Calculated properties

We ran r²SCANh on Ag2HgSnSe2Te2 in #5 and found that its volume is 31 Å³ per atom.